Simulation summary

We ran r2SCAN+rVV10 on the etch step (*Ge)2GeBr2 + HCl(g) → (*Ge)GeBr2Cl + *GeH (HCl breaking the Ge-Ge back bond; once the site has reacted with 1 Br2) on Ge(111), with one Br on each top Ge atom (1.25 nm² cell) (remark: an adsorbed atom starts beneath the surface; includes the strain of a crowded layer; other bonds change too; the path was followed in a higher electronic state) and found that its zero-point energy correction to the reaction energy, from separated reactants to product is 0.03 eV.